Computed values

Fe<sub>2</sub>PdNi<sub>2</sub> (#127) by GGA-PBEsol → lattice constant a 6.740 Å, lattice constant c 2.620 Å, density 9.363 g/cm³, mean distance to the nearest neighbour 2.397 Å, shortest distance between two atoms 2.341 Å
cubic perovskite BaNbO3 (Pm-3m), Ca substituting for Ba, 1 in 8 by GGA-PBEsol → lattice constant a 4.062 Å, mean distance from the doped site to its 12 nearest neighbours 2.832 Å, change in volume per atom -0.803 %
Co2HfSi2 (I4/mmm), Re substituting for Si, 1 in 10 by r²SCAN → lattice constant a 3.715 Å, lattice constant c 9.685 Å, mean distance from the doped site to its 5 nearest neighbours 2.340 Å, change in volume per atom 2.312 %
Cd4Hg2SeTe5 (P3m1), As substituting for Te (site 5 of 5), 1 in 15 by r²SCAN → lattice constant a 4.569 Å, lattice constant c 22.38 Å, mean distance from the doped site to its 4 nearest neighbours 2.576 Å, change in volume per atom -1.504 %
Zr<sub>4</sub>RuN<sub>2</sub> (#63), hafnium-on-zirconium substitution (next to 2 N and 2 Ru), 1 in 16 by r²SCAN → lattice constant a 3.293 Å, lattice constant b 11.17 Å, lattice constant c 11.80 Å, mean distance from the doped site to its 4 nearest neighbours 2.472 Å, change in volume per atom -0.222 %
LaZnSi (#187) by r²SCAN → lattice constant a 4.209 Å, lattice constant c 4.424 Å
WAl<sub>12</sub> (#204) by r²SCAN → lattice constant a 7.539 Å [expt.: a = 7.58 Å (WAl12 type)]
Cu3Au-type MnPt<sub>3</sub>, magnesium-on-manganese substitution, 1 in 8 by GGA-PBEsol → lattice constant a 3.875 Å, mean distance from the doped site to its 12 nearest neighbours 2.758 Å, change in volume per atom 0.223 %
Sc<sub>3</sub>As<sub>2</sub>Se (#12), germanium-on-arsenic substitution, 1 in 10 by r²SCAN → lattice constant a 6.700 Å, lattice constant b 11.63 Å, lattice constant c 3.870 Å, mean distance from the doped site to its 6 nearest neighbours 2.699 Å, change in volume per atom 0.253 %
In<sub>4</sub>Ga<sub>3</sub>P<sub>6</sub>As (#44), sulfur-on-phosphorus substitution (site 6 of 6), 1 in 12 by r²SCAN → lattice constant a 4.108 Å, lattice constant b 4.057 Å, lattice constant c 40.15 Å, mean distance from the doped site to its 4 nearest neighbours 2.545 Å, change in volume per atom 0.889 %
FrGaP (#71), silicon-on-phosphorus substitution, 25% Si by r²SCAN → lattice constant a 3.962 Å, lattice constant b 9.575 Å, lattice constant c 11.13 Å, mean distance from the doped site to its 2 nearest neighbours 2.319 Å, change in volume per atom 2.048 %
PtSi3P2 (P1), B substituting for Si (site 1 of 6), 8.33% B by r²SCAN → lattice constant a 4.794 Å, lattice constant b 5.484 Å, lattice constant c 8.012 Å, mean distance from the doped site to its 4 nearest neighbours 2.090 Å, change in volume per atom -2.842 %
TiMnFe<sub>4</sub> (#216) by r²SCAN (remark: doubtful) → lattice constant a 6.763 Å
D019 WIr<sub>3</sub>, scandium-on-iridium substitution, 1 in 18 by r²SCAN → lattice constant a 5.531 Å, lattice constant c 4.423 Å, mean distance from the doped site to its 12 nearest neighbours 2.775 Å, change in volume per atom 1.351 %
Ca<sub>3</sub>PdAl<sub>3</sub>Ge<sub>2</sub> (#157), gallium-on-germanium substitution, 1 in 6 by r²SCAN → lattice constant a 6.954 Å, lattice constant c 4.401 Å, mean distance from the doped site to its 9 nearest neighbours 2.939 Å, change in volume per atom 0.463 %
Ga5Al2Sb7 (Cm) by GGA-PBEsol → lattice constant a 7.499 Å, lattice constant b 4.328 Å, lattice constant c 24.87 Å
La6Al2NO (Fm-3m) by r²SCAN → lattice constant a 10.13 Å
Ca<sub>3</sub>Cu<sub>2</sub> (#127) by r²SCAN → lattice constant a 7.744 Å, lattice constant c 4.363 Å
CaZn<sub>2</sub>TeO<sub>6</sub> (#146), copper-on-zinc substitution (site 1 of 2), 1 in 8 by r²SCAN → lattice constant a 5.306 Å, lattice constant c 14.43 Å, mean distance from the doped site to its 3 nearest neighbours 2.000 Å, change in volume per atom -0.058 %
Ta<sub>8</sub>Co (#139) by r²SCAN → lattice constant a 9.632 Å, lattice constant c 3.319 Å, density 16.25 g/cm³, mean distance to the nearest neighbour 2.775 Å, mean distance from Ta to its 14 nearest neighbours 3.004 Å
Ca5NbN4F2 (Amm2), Sb substituting for Nb, 1 in 4 by r²SCAN → lattice constant a 7.007 Å, lattice constant b 9.601 Å, lattice constant c 5.799 Å, mean distance from the doped site to its 4 nearest neighbours 2.015 Å, change in volume per atom 0.406 %
TiMnPtAl (#216), scandium-on-titanium substitution, 1 in 8 by r²SCAN (remark: doubtful) → lattice constant a 6.035 Å, mean distance from the doped site to its 8 nearest neighbours 2.660 Å, change in volume per atom 1.031 %
AcCdAsO (#129) by r²SCAN → lattice constant a 4.320 Å, lattice constant c 9.515 Å, density 8.050 g/cm³, mean distance to the nearest neighbour 2.631 Å, mean distance from As to its 4 nearest neighbours 2.773 Å
ZnGa8Al2 (P4/mmm) by r²SCAN → lattice constant a 4.051 Å, lattice constant c 11.69 Å
CeRuSi3 (I4mm) by r²SCAN → lattice constant a 4.173 Å, lattice constant c 9.951 Å [expt.: a = 4.216, c = 9.927 Å (BaNiSn3 type)]
TbB<sub>6</sub> (#221) by GGA-PBEsol → lattice constant a 4.086 Å, density 5.445 g/cm³, mean distance to the nearest neighbour 1.824 Å, shortest distance between two atoms 1.628 Å [expt.: a = 4.101 Å (CaB6 type), density 5.39 g/cm³]
fergusonite LuNbO<sub>4</sub> (#15), selenium-on-oxygen substitution (3-fold site), 1 in 16 by HSE06 → lattice constant a 7.226 Å, lattice constant b 11.22 Å, lattice constant c 5.125 Å, mean distance from the doped site to its nearest neighbour 2.472 Å, change in volume per atom 7.248 %
AlOCl, freestanding sheet by r²SCAN → lattice constant a 4.939 Å, lattice constant b 5.528 Å, height between the outermost atoms 5.496 Å
ordered YSe<sub>0.75</sub>S<sub>0.25</sub> (#221), titanium-on-yttrium substitution (next to 6 Se), 1 in 16 by r²SCAN → lattice constant a 5.682 Å, mean distance from the doped site to its 6 nearest neighbours 2.802 Å, change in volume per atom -1.172 %
Cu<sub>2</sub>TlAlSe<sub>4</sub> (#82) by r²SCAN → lattice constant a 5.739 Å, lattice constant c 11.47 Å
TaNb<sub>2</sub>Ge<sub>6</sub> (#21), bismuth-on-germanium substitution (next to 5 Ge, 2 Nb and 3 Ta), 4.17% Bi by r²SCAN → lattice constant a 5.013 Å, lattice constant b 8.685 Å, lattice constant c 6.801 Å, mean distance from the doped site to its 10 nearest neighbours 2.902 Å, change in volume per atom 2.073 %
LaAuAs, (11-20)-cut slab, about 9 Å thick (on the ordered crystal's own axes) by GGA-PBEsol → lattice constant a 4.156 Å, lattice constant b 7.594 Å, mean distance to the nearest neighbour 2.754 Å, height between the outermost atoms 7.152 Å